First-principles data

Hf₂Zr₂S₃O₃ (space group Cm, monoclinic) by PBEsol → density of states within about 0.4 eV of the Fermi energy 0.416 states/eV per atom
Zr3Fe2Cu2P4 (space group P-3m1) by PBEsol → density of states within about 0.4 eV of the Fermi energy 0.489 states/eV per atom
Zr₂NbRh (space group P4/mmm, tetragonal), Ir substituting for Rh, 1 of 8 replaced by r2SCAN → density of states within about 0.4 eV of the Fermi energy 0.941 states/eV per atom
PdIn (space group C2/m), neutral Pd-on-In antisite (next to 5 In and 6 Pd), 30-atom cell by r2SCAN → density of states within about 0.4 eV of the Fermi energy 0.381 states/eV per atom
Y₃NiCu₂Al₃ (space group P6̄2m, hexagonal) by r2SCAN → density of states within about 0.4 eV of the Fermi energy 0.690 states/eV per atom
CaSr₃Pd (space group Fmm2, orthorhombic) by r2SCAN → density of states within about 0.4 eV of the Fermi energy 0.681 states/eV per atom
Pd7Au3Zn2 (space group Fmmm), Ga substituting for Zn, 1 in 6 by HSE06 → density of states within about 0.4 eV of the Fermi energy 0.352 states/eV per atom
MgYIn (space group P31m, trigonal), Mn substituting for Mg, 1 of 9 replaced by r2SCAN → density of states within about 0.4 eV of the Fermi energy 0.316 states/eV per atom, spin polarisation of the electronic states near the Fermi level -16.97 %, M_tot per cell 4.771 μB, maximum local spin moment 4.117 μB
beta-MoGe2 (space group I4/mmm), Nb substituting for Ge, 1 in 18 by r2SCAN → density of states within about 0.4 eV of the Fermi energy 0.275 states/eV per atom
Ti₂VCN₂ (space group I4mm, tetragonal), O substituting for C, 1 of 5 replaced by PBEsol → density of states within about 0.4 eV of the Fermi energy 0.483 states/eV per atom, spin polarisation of the electronic states near the Fermi level 3.76 %, M_tot per cell 0.917 μB, maximum local spin moment 0.703 μB
Ti₃VSi₈ (space group C2, monoclinic), Al substituting for Si (site 5 of 6), 1 of 24 replaced by HSE06 → density of states within about 0.4 eV of the Fermi energy 0.225 states/eV per atom
PdAuAg₆ (space group P6̄m2, hexagonal) by HISS → density of states within about 0.4 eV of the Fermi energy 0.227 states/eV per atom
La2FePdO6 (space group R-3), neutral La vacancy, 30-atom cell by PBEsol (remark: not the ground state) → density of states within about 0.4 eV of the Fermi energy 0.325 states/eV per atom, spin polarisation of the electronic states near the Fermi level -29.75 %, M_tot per cell 11.16 μB, maximum local spin moment 3.157 μB
Fe₆IrGa (space group R3̄m, rhombohedral), Hg substituting for Ga, 1 of 4 replaced by LDA → density of states within about 0.4 eV of the Fermi energy 0.892 states/eV per atom, spin polarisation of the electronic states near the Fermi level -19.16 %, M_tot per cell 59.74 μB, maximum local spin moment 2.501 μB
hexagonal Sb2Te (space group P-3m1) by vdW-DF-cx → density of states within about 0.4 eV of the Fermi energy 0.161 states/eV per atom
La₃YGa₄ (space group P4/mmm, tetragonal), neutral Y vacancy defect, 32-atom supercell by HSE06 → density of states within about 0.4 eV of the Fermi energy 0.500 states/eV per atom
TiRhCu₂ (space group P4/mmm, tetragonal), neutral Cu vacancy defect, 32-atom supercell by TASK → density of states within about 0.4 eV of the Fermi energy 0.800 states/eV per atom
Mg₂La₃Ga₉ (space group C2/m, monoclinic) by PBEsol → density of states within about 0.4 eV of the Fermi energy 0.371 states/eV per atom
Pt₄S₆SeTe (space group P3m1, trigonal), neutral Pt vacancy defect (site 4 of 4), 36-atom supercell by rev-vdW-DF2 → density of states within about 0.4 eV of the Fermi energy 0.332 states/eV per atom
ordered Zr₀.₅Ti₀.₅Pd₇ (space group P4/mmm, tetragonal) by HSE06 → density of states within about 0.4 eV of the Fermi energy 0.574 states/eV per atom
MoP (space group P3m1, trigonal), Sr substituting for Mo, 1 of 18 replaced by PBEsol → density of states within about 0.4 eV of the Fermi energy 0.417 states/eV per atom
PdCuSn₂ (space group P3̄m1, trigonal), neutral Sn antisite on the Cu site, 36-atom supercell by r2SCAN → density of states within about 0.4 eV of the Fermi energy 0.324 states/eV per atom
SrNiS₃ (space group P6₃/mmc, hexagonal) by LDA → density of states within about 0.4 eV of the Fermi energy 0.556 states/eV per atom
La₃Pt₂CuIn₃ (space group P6̄2m, hexagonal) by r2SCAN+rVV10+SOC → density of states within about 0.4 eV of the Fermi energy 0.548 states/eV per atom
Nb₂VNi (space group Ama2, orthorhombic) by HSE06 → density of states within about 0.4 eV of the Fermi energy 0.846 states/eV per atom, enthalpy of mixing ΔH_mix from the Pm3̄n end members V₃Ni and Nb₃Ni 43.67 meV/atom
Sc₆CoNiIn₄ (space group I4/mmm, tetragonal) by mBEEF → density of states within about 0.4 eV of the Fermi energy 0.535 states/eV per atom, spin polarisation of the electronic states near the Fermi level -17.59 %, maximum local spin moment 1.492 μB
Ba₃Ga₄Si₂ (space group C2/m, monoclinic), Ge substituting for Si, 1 of 6 replaced by PBEsol → density of states within about 0.4 eV of the Fermi energy 0.505 states/eV per atom
Ti3V2CN4 (space group I4mm), neutral V vacancy (next to 6 N), 50-atom cell by MGGAC → density of states within about 0.4 eV of the Fermi energy 0.453 states/eV per atom
SnSi₃CGe₃ (space group Amm2, orthorhombic), In substituting for Si (4-fold site), 1 of 12 replaced by LDA → density of states within about 0.4 eV of the Fermi energy 0.253 states/eV per atom
Sc₄BiSe₃ (space group Pmmm, orthorhombic), neutral Se vacancy defect (site 1 of 2), 32-atom supercell by LDA → density of states within about 0.4 eV of the Fermi energy 0.633 states/eV per atom
WGeSi (space group I4mm, tetragonal), neutral W vacancy defect (next to 5 Ge and 5 Si), 36-atom supercell by OFR2 → density of states within about 0.4 eV of the Fermi energy 0.228 states/eV per atom
Hf₄GaGeC₂ (space group P6̄m2, hexagonal), Y substituting for Hf (site 2 of 2), 1 of 16 replaced by PBEsol → density of states within about 0.4 eV of the Fermi energy 0.316 states/eV per atom